Simulation summary

tetragonal ordered AgBr$_{0.2}$I$_{0.8}$ (I4/mmm); LDA; calculated smallest direct gap: 1.893 eV